Calculated properties

At the SG4 level, In substituting for Si (4-fold site) in Ca2MgPt4Si3 (space group P-4m2) (1 in 12) shows a density of states within about 0.4 eV of the Fermi energy of 0.487 states/eV per atom.